First-principles data

| Crystal | Symmetry | Case | Theory | Electronic density of states near the Fermi level (within about 0.4 eV) [states/eV per atom] |
|---|---|---|---|---|
| TiTaGe2Si2 | F222, #22 | - | WC | 0.297 |
| TaMoSSe3 | P3m1, #156 | P-for-S substitution, on 1 of 4 sublattice sites | PBE+D3(BJ) | 0.386 |